Calculated properties

At the DFT (r2SCAN) level, MgRh2P (space group Pnma) shows an electric field gradient Vzz at Mg of -1.09 ×10²¹ V/m², an EFG asymmetry (Mg) of 0.54, a size of the Mg NMR quadrupolar coupling CQ of 5.23 MHz, a frequency of the uppermost Mg NQR line of 1.49 MHz, an electric field gradient Vzz at Rh of 2.90 ×10²¹ V/m² and an EFG asymmetry (Rh) of 0.33.